Calculated properties

[r2SCAN-D4//ωB97X-D3(BJ)] the gas-phase dissociative electron attachment e⁻ + GeFCl3 → GeCl3 + F⁻ (remark: not checked against measurements): reaction threshold energy from thermochemistry at 0 K = 1.70 eV
[ωB97M-V/SMD//B3LYP-D4] second intermediate in the aqueous cleavage of the Si-N bond of Si(NH2)(OH)2-NH2 (a cluster model of silicon nitride) by acid hydrolysis with H3O⁺, 3 further explicit waters, etchant at 1 mol/L, associative path; at this point: adduct: Si-N WBO (bond to leaving group) = 0.41, net atomic charge of the silicon centre from intrinsic atomic orbitals = 1.82 e, IAO-derived partial atomic charge on the N being displaced = -0.77 e
[DFT (r2SCAN)] Si substituting for Sc at the Σ5 (310)[001] symmetric tilt grain boundary in L1_2-Al₃Sc, preferred segregation site, areal solute density 1/1.06 nm⁻²: closest Si-Al separation at the solute atom = 2.65 Å, closest Si-Sc separation at the solute atom = 2.68 Å, Q_Bader(Si solute) = -1.96 e, Voronoi volume V_V of solute Si = 16.3 Å^3
[HSE06 on r2SCAN geometries] amorphous Ga-Zn-O with Ga:Zn = 2:1, O atom (bonded to 3 Ga at 1.84 to 1.92 Å), sample 1, generated by quenching, no defect introduced (remark: such values missed their lab check; a learned potential made the glass): nuclear quadrupole coupling constant C_Q of ¹⁷O = 6.20 MHz
[hybrid DFT (HSE06)] reduced-density amorphous InGaZnO₄ (ρ = 5.24 g cm⁻³), O vacancy (charge +1; the missing O was bonded to 2 In and 1 Ga; nearest metals In at 1.9 Å, In at 2.0 Å, Ga at 2.1 Å, Ga at 2.9 Å and In at 3.5 Å) (remark: not checked against measurements; a learned potential made the glass): E_q − ½(E_(q−1) + E_(q+1)) (> 0: charge state q never stable) = 0.63 eV
[PBEsol on HSE06 geometries] 4H-SiC(0001) with an overlayer of Al₂O₃, model's 19 Al atoms bonded to four O in the amorphous Al2O3 in a stack (remark: atoms' shifts narrowly missed their lab check; one small model of the interface; the frozen core made Al's shifts 12% off in test molecules): average initial-state Al 2p core-level shift relative to the mean binding energy inside the amorphous Al₂O₃ = 0.12 eV, lowest initial-state contribution to the aluminum 2p chemical shift from the mean peak position inside the amorphous Al₂O₃ = -0.77 eV, highest initial-state Al 2p binding energy shift with respect to the average inside the a-Al₂O₃ = 1.24 eV
[r2SCAN+rVV10] amorphous WO₃ with an OH density of 4.1 nm⁻², as a model of native W oxide, reaction O-H* + HfCp(NMe2)3 → O-Hf(C5H5)(NMe2)2* + HNMe2 (HfCp(NMe2)3 = (cyclopentadienyl)tris(dimethylamido)hafnium), 1.46 nm² surface unit cell (remark: one patch of a glass that a learned potential made): newly formed Hf-O bond length in the product = 2.06 Å
[PBEsol + Boltzmann transport with a constant relaxation time] C₂WY (Pnma, no. 62), r2SCAN-relaxed structure, b < a < c (remark: the same calculation in r2SCAN missed its lab check on Hall coefficients for a constant mean free path; the mean Hall coefficient's sign depends on the scattering that is assumed; so anisotropic that a polycrystal's value can lie far from the mean): ordinary R_H at 295 K (H ∥ a, low-field limit, negative if electron-like) = 2.97 ×10⁻¹⁰ m³/C, ordinary R_H at 295 K (H ∥ b, low-field limit, negative if electron-like) = -9.11 ×10⁻¹⁰ m³/C, ordinary weak-field Hall coefficient at 295 K with the field along the c axis (negative for electron-like carriers) = 7.79 ×10⁻¹⁰ m³/C, 295 K ordinary Hall coeff. (low field, avg. over directions, − for electrons, + for holes) = 0.551 ×10⁻¹⁰ m³/C